DFT results

When Ti replacing Al (Ti_{Al}) in aluminum nitride (charge 0, spin 1/2, about Cs symmetry, nucleus: Al with 4 N at 1.87 to 1.90 Å, 3.13 Å from the atom with the most spin, mean of 2 alike) is calculated with PBEsol on HSE06 geometries (remark: the sign means little, as η is near 1), the quadrupole coupling constant C_Q(²⁷Al) is -1.75 MHz.